First-principles data

compound, system, theory, remark, result
SbH2F⁻(g) → SbH2⁻(g) + F(g), -, ωB97M-V//ωB97X-D3(BJ), not checked against measurements, dissociation energy at 0 K 3.35 eV
amorphous InZnO_x (In/Zn = 1/2), "Zn atom (bonded to 4 O; 3.34 Å from the defect) at an O vacancy holding one H (charge +1; as H on metal; the missing O was bonded to 1 In and 2 Zn; nearest metals Zn at 1.9 Å, In at 2.0 Å, Zn at 2.0 Å, In at 3.2 Å and Zn at 3.3 Å)", LAK on r2SCAN geometries, such values missed their lab check; a learned potential made the glass, quadrupole coupling C_Q of ⁶⁷Zn 26.1 MHz
dissociation of adsorbed RuOF into adsorbed RuO and F on Zn-precovered Ru(0001) (13.8 Zn atoms per nm²), supercell area of 1.02 nm², rev-vdW-DF2, this method missed its lab check on clean surfaces' barriers, "activation barrier from the adsorbed reactant 0.17 eV; energy of the transition state less that on the clean surface, both relative to the gas -1.39 eV"
"initially bare cubic TaN(100), after replacing 1.3 N per nm² by O", "reaction N(surface) + 1/2 O2(g) → O(surface) + 1/2 N2(g), 0.77 nm² supercell", r2SCAN+rVV10, "not checked against measurements; a rebuilt layer, which a real surface needn't reach; r2SCAN+rVV10's magnetism here may be an artefact; the starting surface has a lower form", mean reaction energy (from zero up to this coverage) -2.82 eV
"clean NiSi(010) (Pnma setting, b the shortest axis)", "surface Ni atom (bonded to 4 Si, and to Ga of the adsorbate; 0.1 Å above the adsorbate-free surface's top heavy atom) beside reacted GaEt3 (split into C2H5Ga (on Ni) and 2 × C2H5 (on Si)), coverage = 0.89/nm2", PBEsol ΔSCF on r2SCAN+rVV10 geometries, "its lab check passed, but had no case like this; the thin slab distorts; the surface is metastable, as it has a lower form; its calibration, in a metal, may not carry over; other products may be lower", "core-level Ni 2p3/2 binding energy (from the Fermi level, calibrated to one measured line) 853.25 eV"
hydroxyl-terminated wurtzite ZnO(0001) with bridging OH at a surface density of 5.6 nm⁻², "Si atom (in C3H9Si; bonded to 3 C, and to O of the surface) of reacted SiMe3Cl (split into C3H9Si (on O) and Cl (on Zn)), coverage = 0.92/nm2", HSE06 ΔSCF on r2SCAN+rVV10 geometries, "its lab check passed, but had no case like this; the slab has an unscreened polarization field; the slab's own field lowers the top's lines by roughly 0.2 eV against the substrate's; other products may be lower", "core-level Si 2p3/2 binding energy (from the vacuum level of the adsorbate-free surface, calibrated to one measured line) 103.53 eV"
reaction Al(N(CH3)2)(C2H5)* → Al(N(CH3)2)* + C2H5* on Al-terminated γ-TiAl(110), -, harmonic transition-state theory on rev-vdW-DF2, this method missed its lab check on barriers, "log10 of the forward rate constant in s⁻¹ (200 °C) 4.8; log10 of the forward rate constant in s⁻¹ (300 °C) 6.4; log10 of the forward rate constant in s⁻¹ (400 °C) 7.5; log10 of the backward rate constant in s⁻¹ (300 °C, per site at unit coverages) 13.0"
Si4O5N2/Si(001) interface, "interstitial H (charge -1; 1.4 Å into the Si from the interface; nearest its centre are H at 0.0 Å, Si at 1.6 Å and O at 2.3 Å) in a stack", PBEsol on HSE06 geometries, atoms' shifts narrowly missed their lab check; one small model of the interface, "initial-state O 1s binding-energy shift caused by the defect (one atom 3.5 Å from the defect's centre) -0.49 eV; initial-state O 1s binding-energy shift caused by the defect (one atom 3.6 Å from the defect's centre) -0.29 eV; initial-state N 1s binding-energy shift caused by the defect (one atom 4.2 Å from the defect's centre, the lower in value of 2 sorts there) -0.46 eV; initial-state N 1s binding-energy shift caused by the defect (one atom 4.2 Å from the defect's centre, the higher in value of 2 sorts there) -0.33 eV"
"Pca2₁ ZrO2 with 12.5% La on cation sites, compensated by vacancies on 3.12% of O sites", "stress-free, one Zr28La4O62 SQS, monodomain, 1 = long axis, 3 = polarization direction with fluorite as the nonpolar reference", HSE06, not checked against measurements; the polar phase is strongly distorted, piezoelectric constant e31 -0.70 C/m²; piezoelectric constant e32 -0.79 C/m²; piezoelectric constant e15 0.01 C/m²; piezoelectric constant e24 0.64 C/m²
"Cu(110) slab, initially bare, with F surface coverage of 22.3 atoms per square nanometre", 0.72 nm² supercell, r2SCAN+rVV10, "a rebuilt layer, which a real surface needn't reach; from a provisional projection", mean ICOHP of the intact back bonds to Cu before the modification (surface Cu bonded to 1 F of the added atoms) -0.83 eV; mean ICOHP of the intact back bonds to Cu after the modification (surface Cu bonded to 1 F of the added atoms) -0.82 eV
free-standing (101) slab of tetragonal (P42/nmc) HfO2 with 6 cation layers, "2 Al on Hf sites and 1 O vacancy per 45 Å² cell, dopants in the innermost layers, clean surfaces, indices of the 3.6 × 3.6 × 5.2 Å bulk cell", LDA on r2SCAN+rVV10 geometries, not checked against measurements; the doped film is only metastable, solution energy (taking up corundum and giving off monoclinic HfO2) 1.155 eV per Al; magnitude of the change on doping in the vacuum-level step 0.10 eV
amorphous InGaZnO4 (a-InGaZnO4), "H atom (neighbours Ga at 1.60 Å (which has 3 O), In at 2.39 Å (5 O); nearest O at 2.83 and 2.85 Å) at an O vacancy holding two H (charge +2; as one H on metal and a hydroxyl; the missing O was bonded to 1 In, 1 Ga and 1 Zn; nearest metals Ga at 1.8 Å, In at 2.4 Å, Zn at 2.5 Å, Zn at 3.0 Å and Ga at 3.6 Å)", LAK on r2SCAN geometries, "such values missed their lab check, which had only other elements; a learned potential made the glass", quadrupole coupling C_Q of ²H 0.069 MHz; field-gradient asymmetry η 0.12
the gas-phase dissociation IrCp(CO)2⁺ → Ir(CO)2 + Cp⁺, -, ωB97M-V//ωB97X-D3(BJ), not checked against measurements, dissociation energy at 0 K 4.98 eV
amorphous fluorinated silicon oxide (SiOF) with 7 at.% fluorine (simulation cell Si36F8O68), "one Kr atom, single-cell bottleneck in a ring containing 11 silicon and 11 oxygen atoms, center-to-nearest-atom distance 2.11 Å in the pristine glass, closest approach 2.88 Å between Kr and O", transition-state theory on r2SCAN+rVV10, not checked against measurements; the glass is a bond-switching model; uncertain by an order of magnitude or more; a real film may be far more permeable, "log10 of the permeability in mol/(m s Pa) (that cell's, dilute gas, 200 °C) -24.2; log10 of the permeability in mol/(m s Pa) (that cell's, dilute gas, 400 °C) -21.2; log10 of the permeability in mol/(m s Pa) (that cell's, dilute gas, 900 °C) -18.2"
"NH2/NH-terminated β-Si3N4(0001) (6.0 and 6.0 nm⁻², respectively)", "reaction N-SiH3* + NH2 → N-SiH2* + NH3 (hydrogen abstraction by a radical; following N-H* + SiH3(NiPr2) → N-SiH3* + HNiPr2; the grafted Si is bonded to one NH of the surface), cell area 1.50 nm²", HSE06-D3(BJ)//r2SCAN+rVV10 with a CCSD(T) cluster correction, not checked against measurements, "activation barrier (from the adsorbed state) 0.13 eV; transition-state energy (relative to the separated reactants) 0.05 eV; reverse barrier (from the adsorbed products) 1.04 eV; overall barrier (largest rise from any state to a later one, desorption included) 0.16 eV"
hydroxylated (-111) surface of monoclinic HfO2 with 2.3 terminal and 2.3 bridging OH groups per nm², "surface Hf atom (bonded to 6 O, and to O of the adsorbate; 1.8 Å below the adsorbate-free surface's top heavy atom) beside intact adsorbed H2O2, coverage = 0.76/nm2", r2SCAN ΔSCF on r2SCAN+rVV10 geometries, "its lab check passed, but had no case like this; its calibration, in a metal, may not carry over; less sure for a transition metal in a compound", "core-level Hf 4f7/2 binding energy (from the vacuum level of the adsorbate-free surface, calibrated to one measured line) 21.44 eV"